[MS2] Y₃GaN₄ in P3m1, no. 156, at p = 16 GPa: calculated band-gap energy = 1.20 eV
[r2SCAN meta-GGA] ZrScInC in P-6m2: a = 3.362 Å, c-axis lattice parameter = 15.11 Å, mass density = 5.908 g/cm3, average nearest-neighbour interatomic distance = 2.519 Å, minimum distance from Sc to its nearest neighbors = 2.337 Å, largest Sc–ligand distance in the first coordination shell = 2.337 Å
[RPBE] TiRh₂Al in P4/mmm, no. 123: formation energy per atom = -0.92 eV per atom
[DFT (PBE)] CuGaPCl in I2₁2₁2₁, no. 24, (001)-plane biaxial strain: -1.5%: largest P–ligand distance in the first coordination shell = 2.294 Å, out-of-plane strain ε_⊥ for the (001) orientation = 0.911 %